First-principles data

clean β-Si3N4(0001) slab, band of the N-C stretch of CH3 bonded to N (mixed with the C-C stretch of CH3 bonded to C; skeletal bend at Si bonded to four N; the lower in wavenumber of 2 such; one mode per cell) at the reacting site after the step Hf(NEtMe)4 → Hf(NEtMe)3* + NEtMe*, 1.5 nm² cell by DFT (PBEsol) (remark: not checked against measurements; the product may have lower forms) → infrared intensity (per cell, field normal to the surface) 9.6 km/mol
α-cristobalite SiO2(101) with a single-silanol density of 4.9 nm⁻², band of the Si-O stretch of OH bonded to Si (mixed with the bend of OH bonded to Si; motion of the slab's own bonds; the lower in wavenumber of 2 such; one mode per cell) at the reacting site after the step Hf-O-H* + ZrCl4 → Hf-O-ZrCl3* + HCl (earlier: HfCl4 binds at O-H and loses Cl as HCl, then H2O replaces the grafted group's Cl with OH, releasing HCl (three times)), 1.6 nm² cell by DFT (PBEsol) (remark: not checked against measurements; the product may have lower forms) → infrared intensity (per cell, field normal to the surface) 14 km/mol